compound  case  functional  remark  quadrupole coupling C_Q of ⁷¹Ga [MHz]  field-gradient asymmetry η
amorphous phase of In-Ga-Zn-O with 1:4:1 cation stoichiometry  Ga atom (neighbours O at 1.85, 1.89, 1.94 and 2.00 Å; H at 1.63 Å; nearest metal Ga at 3.09 Å; 1.63 Å from the defect) at interstitial H (charge -1; as H on metal; nearest metals Ga at 1.6 Å, Zn at 1.8 Å, Ga at 2.8 Å, Ga at 2.9 Å and Ga at 3.0 Å)  HSE06 on r2SCAN geometries  such values missed their lab check; a learned potential made the glass; usually not the lowest form at this charge  22.5  0.77